{"formula": "Rh(MeCp)(chd) adsorbed on Rh(111) precovered with 5.7 NH per nm²", "case": "1.57 nm² cell, chd: 1,3-cyclohexadiene", "xc": "optB88-vdW//rev-vdW-DF2", "remark": "the same calculation in rev-vdW-DF2 missed its lab check on clean surfaces", "surface binding energy of the adsorbate, E_b (negative if bound) [eV]": -1.03}